Pt2Sn (No. 139) / r2SCAN+rVV10 / shear modulus 41.9 GPa / Young's modulus 117 GPa